First-principles data

Within HSE06, Ti8Fe6IrPt [I4/mmm] is found to have an atomic volume of 13.2 A^3/atom. Ba2LaSbO6 [R-3] (-1% equibiaxial strain in (0001)) was studied in rSCAN, where its atomic volume equals 15.9 A^3/atom.